Calculations on KSbSe2 (P-1, No. 2) with r2SCAN+rVV10 yield a bulk modulus K of 21 GPa.

With r2SCAN, we obtain for Rb2WO4 (C2/m, No. 12) a bulk modulus K of 29 GPa.

With r2SCAN, we obtain for Ti6SnSb (Pm-3, No. 200) a bulk modulus K of 114 GPa.

Calculations on Cu2FeGeSe4 (Pmn2_1, No. 31) with r2SCAN yield a bulk modulus K of 67 GPa.

With r2SCAN+rVV10, we obtain for HgPb2Sb2 (R-3m, No. 166) a bulk modulus K of 49 GPa.

Calculations on Sc3Te2Se2 (C2/m, No. 12) with r2SCAN yield a bulk modulus K of 54 GPa.

Calculations on zinc-blende BP (F-43m, No. 216) with r2SCAN yield a bulk modulus K of 169 GPa. Measurements on BP (F-43m) find a bulk modulus of 169 GPa.

With r2SCAN, we obtain for LaMnSi2 (Cmcm, No. 63) a bulk modulus K of 85 GPa.